Calculated properties

formula; system; method; remark; result
amorphous oxide with a metal composition of In:Ga:Zn = 1:1:4; "O atom (neighbours Ga at 1.85 Å (which has 4 O), Zn at 1.96 Å (3 O), Zn at 1.99 Å (3 O), Zn at 1.99 Å (4 O); 2.73 Å from the defect) at an O vacancy holding one H (charge +1; as H on metal; the missing O was bonded to 1 Ga and 3 Zn; nearest metals Ga at 1.7 Å, Zn at 1.9 Å, Zn at 2.5 Å, Zn at 2.6 Å and Zn at 3.2 Å)"; LAK ΔSCF on r2SCAN geometries; "not checked against measurements; a learned potential made the glass; includes a lasting rearrangement of the glass; without the cell's charged background, about 0.2 eV higher per unit of positive charge"; core-electron binding energy shift ΔCEBE of O 1s from the O mean in the defect-free film 0.22 eV
bare W(110) surface; O atom (bonded to H and C, and to W of the surface) of intact adsorbed EtCOOH, coverage 0.88 per nm²; RPBE ΔSCF on r2SCAN+rVV10 geometries; not checked against measurements; core-level O 1s binding-energy shift (relative to O bonded to H and C in gaseous EtCOOH, after adding the adsorbate-free surface's work function) -1.90 eV
non-crystalline InGaZnO4; "O atom (neighbours Ga at 1.84 Å (which has 4 O), Ga at 1.93 Å (4 O), Zn at 2.11 Å (5 O), In at 2.39 Å (4 O); 2.43 Å from the defect) at an O vacancy holding one H (charge +1; as H on metal; the missing O was bonded to 3 In and 1 Ga; nearest metals In at 1.9 Å, In at 2.1 Å, Ga at 2.4 Å, In at 2.4 Å and Ga at 3.3 Å)"; HSE06 ΔSCF on r2SCAN geometries; "not checked against measurements; a learned potential made the glass; includes a lasting rearrangement of the glass; without the cell's charged background, about 0.2 eV higher per unit of positive charge"; core-electron binding energy shift ΔCEBE of O 1s from the O mean in the defect-free film 0.52 eV
Ru(0001), with a full layer of H in fcc hollows; "O atom (in C3H7O; bonded to C, and to 3 Ru of the surface) of reacted acetone (turned into C3H7O (with H from the slab, on Ru)), coverage 0.99 per nm²"; r2SCAN ΔSCF on r2SCAN+rVV10 geometries; "not checked against measurements; other products may be lower"; "core-level O 1s binding-energy shift (relative to O bonded to C in gaseous acetone, after adding the adsorbate-free surface's work function) -1.62 eV; initial-state part of the O 1s shift (relative to O bonded to C in gaseous acetone, after adding the adsorbate-free surface's work function) 2.45 eV; final-state (screening) part of the O 1s shift (relative to O bonded to C in gaseous acetone, after adding the adsorbate-free surface's work function) -4.07 eV"
ZrO2(001) (monoclinic, hydroxylated, bridging OH at 7.5 nm⁻²); "O atom (in ClMoO2; bonded to Mo, and to Zr of the surface) of the adsorbed product of the step O-H* + MoO2Cl2 → O-MoO2Cl* + HCl, coverage 0.93 per nm²"; HSE06 ΔSCF on r2SCAN+rVV10 geometries; "not checked against measurements; the product may have lower forms"; O 1s XPS chemical shift referenced to the O atom bonded to Mo in the free MoO2Cl2 molecule -2.50 eV
all-amorphous Al2O3-on-In3GaZn2O8 stack; "O atom (bonded to 3 Al at 1.74 to 1.79 Å; 2.3 Å from the defect's centre; 5.2 Å into the amorphous Al2O3 from the interface) at an O vacancy (charge 0; 4.2 Å into the amorphous Al2O3 from the interface) in a stack"; PBEsol ΔSCF on HSE06 geometries; "atoms' shifts narrowly missed their lab check; one small model of the interface; includes this model's interface dipole"; "O 1s XPS peak shift toward higher binding energy from the average position inside the amorphous In3GaZn2O8 before the defect is introduced 0.99 eV; initial-state (IS) core-level shift ΔEIS of O 1s, with the mean binding energy inside the defect-free amorphous In3GaZn2O8 taken as zero -0.35 eV; O 1s CLS, screening part (ref. mean line inside defect-free a-In3GaZn2O8) 1.34 eV"
interface model of orthorhombic Hf0.5Zr0.5O2(100) on a-SiO2; "O atom (bonded to 1 Si at 1.68 Å, 1 Zr at 2.06 Å and 1 Hf at 2.26 Å; 2.1 Å from the defect's centre; 0.1 Å into the amorphous SiO2 from the interface) at an O vacancy (charge -1; spin moment 1 μB; 0.3 Å into the orthorhombic Hf0.5Zr0.5O2 from the interface) in a stack"; r2SCAN ΔSCF on HSE06 geometries; "atoms' shifts narrowly missed their lab check; one small model of the interface; the alloy is an ordered stand-in; the mean of any spin-split line"; O 1s core-level shift relative to the same atom in the defect-free structure -0.88 eV
amorphous oxide with a metal composition of In:Ga:Zn = 1:3:6; "O atom (neighbours Ga at 1.83 Å (which has 3 O), Zn at 2.04 Å (4 O), Zn at 2.12 Å (4 O), Zn at 2.21 Å (3 O); 2.49 Å from the defect) at an O vacancy (charge 0; the missing O was bonded to 1 Ga and 3 Zn; nearest metals Zn at 1.4 Å, Zn at 1.6 Å, Zn at 2.0 Å, Ga at 2.5 Å and Zn at 2.9 Å)"; HSE06 ΔSCF on r2SCAN geometries; "not checked against measurements; a learned potential made the glass"; core-electron binding energy shift ΔCEBE of O 1s from the O mean in the defect-free film 0.32 eV